With rev-vdW-DF2, we obtain for the reaction Al(iPr-amd)(CH3)2* → Al(iPr-amd)(CH3)* + CH3* on Cu(111) (iPr-amd: N,N'-diisopropylacetamidinate) a Al-C distance in the transition state (breaking bond) of 2.43 Å, a magnitude of the transition state's imaginary frequency (rigid slab) of 136 cm-1, a net Bader charge on the adsorbate in the transition state of 0.23 e and a zero-point correction to the forward barrier of 0.02 eV.

Calculations on the reaction Al(CH3)2F* → Al(CH3)F* + CH3* on Al/Ni-terminated NiAl(110) with rev-vdW-DF2 yield a Al-C distance in the transition state (breaking bond) of 2.82 Å, a magnitude of the transition state's imaginary frequency (rigid slab) of 83 cm-1, a net Bader charge on the adsorbate in the transition state of -0.28 e and a zero-point correction to the forward barrier of -0.01 eV.

Calculations on ligand transfer from Al(CH3CH(CH2)CH3)3Cl* to RuCl(CO)3* giving Al(CH3CH(CH2)CH3)2Cl* and Ru(CH3CH(CH2)CH3)Cl(CO)3* on Al-terminated RuAl(100) with rev-vdW-DF2 (remark: a much lower path may exist) yield a Al-C distance in the transition state (breaking bond) of 2.29 Å, a C-Ru distance in the transition state (forming bond) of 2.37 Å, a magnitude of the transition state's imaginary frequency (rigid slab) of 293 cm-1, a net Bader charge on the adsorbate in the transition state of -2.57 e and a zero-point correction to the forward barrier of 0.05 eV.

Calculations on the splitting of Al(CH3)BrCl* into AlBrCl* and CH3* on the Al3Ti(110) surface with aluminum as the outermost layer with rev-vdW-DF2 yield a Al-C distance in the transition state (breaking bond) of 2.60 Å, a magnitude of the transition state's imaginary frequency (rigid slab) of 71 cm-1, a net Bader charge on the adsorbate in the transition state of -1.31 e and a zero-point correction to the forward barrier of -0.01 eV.

Calculations on the elementary step Al(CH3)3F* + TiF3* → Al(CH3)2F* + Ti(CH3)F3* on the Al-terminated (110) surface of γ-TiAl with rev-vdW-DF2 yield a Al-C distance in the transition state (breaking bond) of 3.00 Å, a C-Ti distance in the transition state (forming bond) of 2.17 Å, a magnitude of the transition state's imaginary frequency (rigid slab) of 109 cm-1, a net Bader charge on the adsorbate in the transition state of -1.49 e and a zero-point correction to the forward barrier of 0.00 eV.

With rev-vdW-DF2, we obtain for the reaction Al(C2H5)(acac)* → Al(acac)* + C2H5* on Al/Co-terminated CoAl(110) (acac: acetylacetonate) a Al-C distance in the transition state (breaking bond) of 3.24 Å, a magnitude of the transition state's imaginary frequency (rigid slab) of 105 cm-1, a net Bader charge on the adsorbate in the transition state of 0.47 e and a zero-point correction to the forward barrier of -0.02 eV.

With rev-vdW-DF2, we obtain for the reaction Al(C2H5)2(Cp)* → Al(C2H5)2* + (Cp)* on Al/Rh-terminated RhAl(110) a Al-C distance in the transition state (breaking bond) of 3.21 Å, a magnitude of the transition state's imaginary frequency (rigid slab) of 126 cm-1, a net Bader charge on the adsorbate in the transition state of 0.24 e and a zero-point correction to the forward barrier of -0.05 eV.

With rev-vdW-DF2, we obtain for decomposition of adsorbed Al(CH3)Cl to adsorbed AlCl and adsorbed CH3 on the Mo(111) surface a Al-C distance in the transition state (breaking bond) of 3.57 Å, a magnitude of the transition state's imaginary frequency (rigid slab) of 110 cm-1, a net Bader charge on the adsorbate in the transition state of -0.33 e and a zero-point correction to the forward barrier of -0.04 eV.

With rev-vdW-DF2, we obtain for the reaction Al(CH3CH(CH2)CH3)(Me-amd)* → Al(Me-amd)* + CH3CH(CH2)CH3* on Al-terminated θ-CuAl2(001) (Me-amd: N,N'-dimethylacetamidinate) a Al-C distance in the transition state (breaking bond) of 2.49 Å, a magnitude of the transition state's imaginary frequency (rigid slab) of 47 cm-1, a net Bader charge on the adsorbate in the transition state of -1.70 e and a zero-point correction to the forward barrier of -0.03 eV.

With rev-vdW-DF2, we obtain for the AlH2(CH3)* fragmentation step giving AlH2* + CH3* on an Al3Sc(111) slab with an Al/Sc mixed termination a Al-C distance in the transition state (breaking bond) of 2.40 Å, a magnitude of the transition state's imaginary frequency (rigid slab) of 203 cm-1, a net Bader charge on the adsorbate in the transition state of -0.89 e and a zero-point correction to the forward barrier of -0.02 eV.

Calculations on decomposition of adsorbed Al(CH3)2Cl to adsorbed Al(CH3)Cl and adsorbed CH3 on the Ni(111) surface with rev-vdW-DF2 (remark: it probably has a faster way to split) yield a Al-C distance in the transition state (breaking bond) of 2.87 Å, a magnitude of the transition state's imaginary frequency (rigid slab) of 38 cm-1, a net Bader charge on the adsorbate in the transition state of 0.36 e and a zero-point correction to the forward barrier of -0.01 eV.

With rev-vdW-DF2, we obtain for the reaction Al(CH2CHCH2)(N(CH3)2)* → Al(N(CH3)2)* + CH2CHCH2* on Al/Ir-terminated IrAl(110) a Al-C distance in the transition state (breaking bond) of 3.01 Å, a magnitude of the transition state's imaginary frequency (rigid slab) of 59 cm-1, a net Bader charge on the adsorbate in the transition state of 0.55 e and a zero-point correction to the forward barrier of -0.04 eV.